r²SCAN+rVV10 run on amorphous HfO2 with 6.7 OH per nm², reaction [C7H5O2]* + Hf(NMe2)4 → NMe2* + [C7H5O2]Hf(NMe2)3* (Hf(NMe2)4 = tetrakis(dimethylamido)hafnium) at a full inhibitor layer of benzoic acid (bound by PhCOOH + OH* → C7H5O2* + H2O; 5.0 per nm²), less one molecule per cell,, 1.19 nm² cell (remark: not checked against measurements; from a constrained structure, not a true saddle; one patch of a glass that a learned potential made) finished: TS energy relative to separated reactants = 2.75 eV, ΔE‡ (from the adsorbed state) = 3.51 eV